DFT results

Task: estimate the r2SCAN result for In2Si2S3O3 [#1] ([001] axis strained uniaxially by +2%).
Answer: lowest optical phonon at the zone centre (negative if imaginary) 62.82 cm⁻¹

Q: What does WC give for La3Sn [I4/mmm]?
A: The calculated band gap is 0.00 eV.

Task: estimate the PBEsol+SOC result for PbMgCd2TeSSe2 [#1] (remark: doubtful: it includes the strain energy of another functional's geometry).
Answer: formation energy -0.57 eV per atom

Task: estimate the PBEsol result for Sc3In2GaN6 [#38] (remark: without LO-TO splitting).
Answer: highest zone-center phonon frequency 604 cm⁻¹

Task: estimate the HSE06 result for LaCo2Al [#166] (remark: without LO-TO splitting).
Answer: highest zone-center phonon frequency 340 cm⁻¹

Q: What does PBEsol give for RbLiBr2 [#71] (remark: doubtful)?
A: The hole mass (harmonic mean over directions) is 1.095 m_e.

Task: estimate the PBEsol result for Ag2CuAl3 [Pm].
Answer: lowest optical phonon at the zone centre (negative if imaginary) 84.35 cm⁻¹, electron-phonon coupling constant λ 0.410 and electrons' mean free path at 300 K 11.66 nm

Q: What does PBEsol give for In4AlGaP4Sb2 [P1] (remark: without LO-TO splitting)?
A: The highest zone-center phonon frequency is 409 cm⁻¹.